Computed values

formula  case  method  remark  metastable (+1/+2) level relative to the valence band maximum [eV]  metastable (+1/+2) level's depth below the conduction band minimum [eV]  metastable (0/+1) level relative to the valence band maximum [eV]  metastable (0/+1) level's depth below the conduction band minimum [eV]  metastable (-2/-1) level relative to the valence band maximum [eV]  metastable (-2/-1) level's depth below the conduction band minimum [eV]
monoclinic Ga2O3  complex formed by a substitutional sulfur impurity at the oxygen site and a vacancy on the gallium sublattice (S_O–V_Ga)  HSE06  S_O–v_Ga can rearrange into a lower defect  2.48  1.71  1.76  2.43  3.13  1.06